DFT results

DFT (r2SCAN) run on In₂Al₃As₃P₂ (R3m), pressure: 3 GPa finished: total (electronic + ionic) dielectric constant = 11
DFT (r2SCAN) run on NaLiSrSiO4 (I-4), -2% biaxial strain in the (001) plane finished: total (electronic + ionic) dielectric constant = 9
DFT-PBEsol run on RbSrCO₃F (P6̄m2) finished: total (electronic + ionic) dielectric constant = 8
DFT-PBEsol run on Cs₂CaCdP₂ (P4̄m2) (remark: doubtful) finished: total (electronic + ionic) dielectric constant = 13
DFT-PBEsol run on Rb₂HgTe (Fm3̄m) finished: total (electronic + ionic) dielectric constant = 14
DFT-PBEsol run on CaSnTeO₆ (P312) finished: total (electronic + ionic) dielectric constant = 10
DFT-PBEsol run on ScTl₂InCl₆ (R3), +3% [11̄00] uniaxial strain, lateral dimensions fixed finished: total (electronic + ionic) dielectric constant = 16
DFT (r2SCAN) run on HfTi₂O₆ (P3̄1m) (remark: doubtful: two programs disagree under PBEsol) finished: total (electronic + ionic) dielectric constant = 72
DFT-PBEsol run on CsRbTe (P4/nmm), (001) plane strained biaxially by +3%, remaining dimensions unchanged finished: total (electronic + ionic) dielectric constant = 7
DFT-PBEsol run on Zn₃SeTe₂ (Cc) (remark: doubtful) finished: total (electronic + ionic) dielectric constant = 11
DFT (r2SCAN) run on BaSr₂ZnSi₂O₈ (P3̄m1), under biaxial strain of -2.25% in the (112̄0) plane finished: total (electronic + ionic) dielectric constant = 18
DFT-PBEsol run on ScGaAl₂N₄ (R3m) finished: total (electronic + ionic) dielectric constant = 10
DFT (r2SCAN) run on SrAl₄S₇ (C2/c), +2% [010] uniaxial strain finished: total (electronic + ionic) dielectric constant = 9
DFT-PBEsol run on Lu₄Se₅S (P1̄), constrained to the Y₄Se₅S lattice finished: total (electronic + ionic) dielectric constant = 22
DFT-PBEsol run on K₂TeBr₄ (I4/mmm) finished: total (electronic + ionic) dielectric constant = 8
DFT-PBEsol run on β-CsSiH₃ finished: total (electronic + ionic) dielectric constant = 7